Simulation summary

Task: estimate the r2SCAN ΔSCF on r2SCAN+rVV10 geometries result for a C atom (bonded to 3 C and Pt) of intact adsorbed Pt(MeCp)Me3 on amorphous Al$_{2}$O$_{3}$ bearing 7.2 fluorine atoms per square nanometer (at a coverage of 0.90/nm²) (remark: its lab check passed, but had no case like this; one small patch, and a learned potential made the glass; the surface is metastable, as it has a lower form).
Answer: C 1s BE (vs. E$_{vac}$ of the adsorbate-free surface, one-point calibration to experiment) 291.31 eV